When gaseous Mn(nacnac)2 (nacnac: N,N'-dimethyl-2,4-pentanediiminato) is calculated with r²SCAN-D4//PBE0-D3(BJ), the energy of the quartet relative to the sextet is 38.5 kJ/mol. When the reaction HfCpCl3 → C5H4Cl3Hf* + H* (by C-H scission; HfCpCl3 = trichloro(cyclopentadienyl)hafnium) at a full inhibitor layer of aniline (bound by aniline → C6H6N* + ½ H2; 2.0 per nm²) on clean W(110) (surface cell area 1.48 nm², p = 10 Pa) is calculated with transition-state theory on rev-vdW-DF2//r²SCAN+rVV10 (remark: not checked against measurements; with estimated vibrations), the Arrhenius E_a of the reaction from the adsorbed state at 250 °C is 0.45 eV, the common logarithm of the forward reaction rate coefficient (per second, from the adsorbed state) at 250 °C is 8.8, the log k_b (base 10, backward reaction, s⁻¹) at 250 °C is 9.6 and the log10 of the reaction probability at 250 °C is -2.7. When dissociative electron attachment to gas-phase Sb(NH2)3 producing Sb(NH2)2⁻ and NH2 is calculated with CCSD(T)//ωB97X-D3(BJ) (remark: not checked against measurements), the minimum energy thermochemically required for the reaction at 0 K is 2.00 eV. When the reaction N-H* + CoCp2 → N-Co(C5H5)* + CpH (first ligand exchange) on β-Si3N4(0001) surface with 6.0 NH2/nm² and 6.0 NH/nm² (in-plane supercell area 1.50 nm²) is calculated with HSE06-D3(BJ)//r²SCAN+rVV10 (remark: not checked against measurements), the E_ads before reaction (negative = bound) is -0.57 eV and the energy of reaction from isolated reactants to adsorbed products, before any product desorbs is 1.19 eV. When the gas-phase dissociative ionization e⁻ + WEtF5 → WF5⁺ + C2H5 + 2 e⁻ is calculated with B2GP-PLYP-D3(BJ)//ωB97X-D3(BJ) (remark: not checked against measurements), the minimum energy thermochemically required for the reaction at 0 K is 10.97 eV. When the nearest metal to an H on metal at interstitial H (charge -1) in a-InGaZnO4 obtained at a quenching rate of 3 K ps⁻¹ is calculated with LAK on r²SCAN geometries (remark: such values missed their lab check; a learned potential made the glass; some sites include a lasting rearrangement of the glass; most sites probably have a lower form), the magnitude of the ⁷¹Ga quadrupole coupling constant C_Q, averaged over 6 sites where the metal is Ga is 14.5 MHz, the ⁷¹Ga nuclear quadrupole coupling constant C_Q (smallest absolute value, 6 sites with Ga in that position) is 7.0 MHz, the largest absolute ⁷¹Ga NQCC (C_Q) across 6 sites where that atom is Ga is 27.2 MHz and the standard deviation (1σ) of the magnitude of the ⁷¹Ga quadrupolar coupling constant C_Q over 6 sites where that atom is Ga is 7.8 MHz. When AlMe2Cl adsorbed on dried amorphous SiO2, with strained, exposed Si and 1.4 free OH per nm² (molecular adsorption, coverage 0.69 nm⁻²) is calculated with rev-vdW-DF2//r²SCAN+rVV10 (remark: the same calculation in r2SCAN+rVV10 missed its lab check; one small patch, and a learned potential made the glass; counts from the monomer, though the vapour can be largely dimers; the surface is metastable, as it has a lower form; at best metastable, as a reacted form is lower in r2SCAN+rVV10), the E_ads (negative for stable adsorption) is -1.60 eV. When an O atom (in AlHO; bonded to H and Al) of the adsorbed product of the step (O)2AlMe* + H2O → (O)2Al(OH)* + CH4 (earlier: AlMe3 monomer binds at O-H and loses Me as CH4, then the grafted group loses Me as CH4 to another O-H) on hydroxyl-covered (0001) face of alpha-Al2O3 bearing 15.3 bridged OH groups per square nanometre (coverage 0.73 × 10¹⁴ cm⁻²) is calculated with r²SCAN on r²SCAN+rVV10 geometries (remark: the product may have lower forms), the atoms-in-molecules (AIM) charge on O in the ground state is -1.45 e, the q_Bader(O) with the core hole (hole charge included) is -0.80 e and the number of electrons gained by the adsorbate on core-hole formation from Bader analysis, which overestimates the charge transfer is 0.14. We ran r2SCAN meta-GGA on an O atom (neighbours Zn at 1.96 Å (which has 4 O), Zn at 2.04 Å (4 O), Zn at 2.06 Å (4 O), In at 2.11 Å (4 O); 3.11 Å from the defect) at an O vacancy (charge +1; the missing O was bonded to 2 In and 2 Zn; nearest metals Zn at 2.0 Å, In at 2.3 Å, Zn at 2.5 Å, In at 2.9 Å and Zn at 3.3 Å) in amorphous In-Zn-O with In:Zn = 1:5 (remark: a learned potential made the glass; it may ionize in a larger cell; this form is never the stable one in HSE06) and found that its s-orbital spin population in the atom's PAW sphere is 0.007 electrons and its p component of the local spin magnetization in the PAW sphere is 0.044 electrons. When Ni_5 adsorbed on the (2×2) O(hcp)/Ru(0001) surface at 0.25 ML O coverage (most favorable lying-down configuration) is calculated with r²SCAN+rVV10 (remark: the slab's magnetism may be an artefact), the r_min(Ni-Ni) within the cluster is 2.37 Å, the closest contact with a surface O atom is 1.96 Å, the sum of the Bader charges of the cluster atoms is 0.88 e, the net spin magnetization of the cluster by Hirshfeld partitioning is 3.7 μB and the adhesion energy from a single-point free-cluster reference at the supported geometry (positive if bound) is 10.77 eV. We ran HSE06//r²SCAN+rVV10 on a reorganized form of the bare monoclinic HfO2 (001) facet after removal of 2.8 O/nm² and addition of 2 Cl in place of each (1.05 nm² slab cell) (remark: a rebuilt layer, which a real surface needn't reach) and found that its modification-induced vacuum level shift, measured against the potential deep inside the slab is 0.07 eV. When one Mo atom on free-standing monolayer 1H-MoSe2 with one Mo vacancy is calculated with rev-vdW-DF2 on r²SCAN+rVV10 geometries (remark: not checked against measurements; a trap on the path costs more to leave; leaving the opening costs more), the through-sheet diffusion barrier from where the atom lands is 0.05 eV. We ran RPBE ΔSCF on r²SCAN+rVV10 geometries on a surface Ta atom (bonded to 5 N, and to Cl of the adsorbate; 0.6 Å below the adsorbate-free surface's top heavy atom) beside reacted Cl2 (split into 2 × Cl (on Ta)) on TaN(100) (cubic, clean, distorted) (coverage 0.65 × 10¹⁴ cm⁻²) (remark: its lab check passed, but had no case like this; the thin slab distorts; the surface is metastable, as it has a lower form; the slab is probably too thin, so it may be 0.4 eV off; its calibration, in a metal, may not carry over; other products may be lower) and found that its tantalum 4f7/2 electron binding energy below the Fermi level after calibration against a single experimental peak is 23.65 eV. When the gas-phase dissociation Nb(SiH3)F4⁺ (rearranged) → NbF4 + SiH3⁺ is calculated with ωB97M-V//ωB97X-D3(BJ) (remark: not checked against measurements), the energy of dissociation at 0 K is 1.97 eV. We ran r²SCAN+rVV10//rev-vdW-DF2 on an overlayer of SiH on Si-terminated Mo5Si3(110) (slab cell with a surface area of 1.01 nm²) (remark: not checked against measurements; at best metastable in rev-vdW-DF2; lies above a mixture of thinner and denser layers in rev-vdW-DF2) and found that its mean reaction energy per adsorbate for forming the adlayer from SiH4(g) and H2(g), at 14.9 nm⁻² is 0.11 eV. When the surface reaction CHNH2_ads → CHNH_ads + H_ads on TiN(100), N/Ti termination is calculated with rev-vdW-DF2 (remark: this method missed its lab check; the barrier may be too low, as DFT didn't follow the whole path), the activation barrier relative to the adsorbed reactant is 1.05 eV. We ran transition-state theory on optB88-vdW//r²SCAN+rVV10 on the reaction Ru(EtCp)2 → Ru(EtCp)* + EtCp* (Ru(EtCp)2 = bis(ethylcyclopentadienyl)ruthenium) at a full inhibitor layer of butylphosphonic acid (bound by BuPO3H2 → PC4H10O3* + ½ H2; 5.4 per nm²) on clean Cu(111) (surface cell area 1.48 nm², p = 10 Pa) (remark: not checked against measurements; a surface atom is drawn up, over an unknown barrier; from a constrained structure, not a true saddle; the final products' energy is unknown; with estimated vibrations) and found that its log₁₀ of the net reaction rate per surface site (s⁻¹) at 150 °C, side reactions ignored is -42.5, its log₁₀ of the net reaction rate per surface site (s⁻¹) at 250 °C, side reactions ignored is -34.5 and its log₁₀ of the net reaction rate per surface site (s⁻¹) at 350 °C, side reactions ignored is -29.0. We ran RPBE//r²SCAN+rVV10 on the etch step (*Ge)(*GeH)GeF2 + HCl(g) → (*Ge)GeClF2 + *GeH2 (HCl breaking the Ge-Ge chain bond; once the site has reacted with 1 HF) on Ge(110), with one H on each top Ge atom (1.36 nm² cell) (remark: not checked against measurements) and found that its adsorption energy E_ads before reaction (negative = exothermic) is -0.04 eV, its energy change on forming the product from the separated reactants is 0.93 eV and its E(product) − E(separated reactants) at the best site found is 0.73 eV. When the reaction O(surface) + F2(g) → 2 F(surface) + 1/2 O2(g) on fluorinated cubic bixbyite In2O3(111), with 3.4 bridging F per nm², after replacing 1.7 O per nm² by 2 F each (1.78 nm² slab cell) is calculated with r²SCAN+rVV10 (remark: not checked against measurements), the cumulative average reaction energy up to this coverage, starting from zero is -4.72 eV. We ran r2SCAN meta-GGA on Mg-doped wurtzite BeO with Mg on 50% of cation sites (cell and ions relaxed to zero stress, one Be24Mg24O48 SQS cell, single ferroelectric domain) (remark: not checked against measurements) and found that its piezoelectric charge coefficient (d33) is 23.5 pm/V, its piezoelectric charge coefficient (d31) is -9.4 pm/V, its piezoelectric charge coefficient (d15) is -2.2 pm/V and its piezoelectric strain coefficient d33,f of a laterally clamped film, along c is 11.97 pm/V. We ran HSE06//r²SCAN+rVV10 on the removal of one surface atom as SiH2(g) on Si(111) bearing one H per top Si atom, following adsorption of 1.7 HCl per nm² (1.15 nm² slab cell) (remark: not checked against measurements; a rebuilt layer, which a real surface needn't reach; an upper bound) and found that its lowest removal energy found among the sites, with any ligands supplied by the surface is 4.30 eV. We ran r2SCAN meta-GGA on an O atom (bonded to 1 In and 2 Ga; 2.57 Å from the defect) at interstitial H (charge -1; as a hydroxyl; nearest metals Ga at 2.4 Å, Ga at 2.5 Å, Ga at 2.5 Å, Ga at 2.8 Å and In at 2.9 Å) in amorphous In-Ga-O with In:Ga = 1:1 (remark: such values missed their lab check; a learned potential made the glass; it may ionize in a larger cell; metals trap two of the electrons, and in HSE06 such forms are almost never as stable as charge +1; includes a lasting rearrangement of the glass) and found that its ¹⁷O quadrupole coupling constant (C_Q) is -3.12 MHz and its η_Q is 0.43. When the gas-phase reaction e + TiH2F2 → TiH2F⁺ + F + 2e with rearrangement of the fragment ion is calculated with r²SCAN-D4//ωB97X-D3(BJ) (remark: not checked against measurements), the minimum energy thermochemically required for the reaction at 0 K is 13.96 eV. When Al-doped, O-deficient tetragonal HfO2 (P42/nmc) with Al on 12.5% of cation sites and compensating vacancies on 3.12% of O sites (epitaxially strained to the (001) plane of the polar phase at 0% biaxial strain, in its own lowest-energy orientation, single Hf28Al4O62 SQS) is calculated with DFT (PBEsol) (remark: the same calculation in r2SCAN+rVV10 missed its lab check; the tetragonal cell is distorted, and is tetragonal only on average; functionals disagree widely), the average clamped static dielectric constant is 25.6, the ε_⊥ at constant strain (4-fold axis in-plane) is 26.5, the ε_min^S (static, smallest principal value) is 19.5, the intermediate principal static dielectric constant at constant strain is 26.1 and the largest principal static relative permittivity ε^S is 31.3. When O vacancy with added H near the amorphous HfO2/amorphous InGaZnO4 interface (a-HfO2 side of interface 1, d = 5.7 Å) is calculated with r2SCAN meta-GGA (remark: one site in one model; a lower structure may be missing; the passivant doesn't stay bonded at the defect; includes a wider rearrangement of the stack; not checked against measurements), the binding energy (positive if bound) relative to interstitial H 5.6 Å into the amorphous HfO2, Fermi level at the VBM of amorphous InGaZnO4 is 0.25 eV and the binding energy of H relative to interstitial H at 5.6 Å into the amorphous HfO2, positive for bound, E_F at the a-InGaZnO4 CBM is 0.25 eV. When CH3CH2CH3(ads) → CH3CH2CH2(ads) + H(ads) on the Mo(321) surface is calculated with RPBE//rev-vdW-DF2 (remark: the reactant is unbound in this method, so this means little), the activation barrier relative to the adsorbed reactant is 0.65 eV. We ran DFT (PBEsol) on β-Ni3Sb [Fm-3m] (DFT-r2SCAN optimised crystal structure) (remark: the lattice has imaginary phonons at 295 K in one or more functionals) and found that its ρ₀ × λ, isotropic constant electron mean free path is 6.77 ×10⁻¹⁶ Ω m². We ran optB88-vdW//rev-vdW-DF2 on the reaction SiHCl* → SiCl* + H* on Rh(111) (remark: the same calculation in rev-vdW-DF2 missed its lab check; the saddle is mainly another motion than the bond's breaking) and found that its activation barrier relative to the adsorbed reactant is 0.19 eV. When the gas-phase reaction W(OEt)6 → W(OEt)5 + OEt is calculated with PBE0-D3(BJ), the length of the W-O bond to the dissociating ligand before dissociation is 1.930 Å, the total Wiberg-Mayer bond order to the leaving ligand is 0.78, the inverse compliance constant of the breaking bond is 281 N/m, the net Bader charge on the leaving group in the reactant is -0.58 e and the bond snapping energy (electronic, unrelaxed fragments) is 423 kJ mol⁻¹. We ran PBE0-D3(BJ) on the gas-phase reaction Ta(NtBu)(NEt2)3 + SiH4 → Ta(NtBu)H(NEt2)2 + SiH3(NEt2) (remark: not checked against measurements) and found that its reaction enthalpy at 298 K is 53.4 kJ mol⁻¹ and its entropy change of the reaction at 298 K and 1 bar is 50 J/(mol K). We ran HSE06 (partly with r²SCAN force constants) + T-matrix and Boltzmann transport on a La_In center in zinc-blende indium monophosphide [F-43m] (BTE-RTA at 300 K, neutral defect density of 1e20 cm^-3) (remark: the same calculation in r2SCAN missed its lab check; from a small supercell, whose images affect the defect strongly) and found that its upper cutoff frequency for 50% of the cumulative phonon thermal conductivity is 1.8 THz and its Λ_ph at 50% cumulative κ_ph is 210 nm. When W on Al's site in GaAl7N8 [Cm] (an ordered alloy, on the 4b site with 4 N neighbours at a mean 1.89 Å, with the pure elements as reservoirs) is calculated with HSE06 hybrid DFT (remark: a hybrid suits this metal reservoir poorly; not checked against measurements), the formation energy for E_F in the middle of the band gap is 5.21 eV, the thermodynamically stable charge state at E_F = E_VBM + E_g/2 is 1 e, the formation energy at the VBM for charge state +3 is -1.20 eV, the formation energy at the VBM for charge state +2 is 0.36 eV, the formation energy at the VBM for charge state +1 is 2.59 eV and the formation energy at the VBM for charge state 0 is 6.52 eV.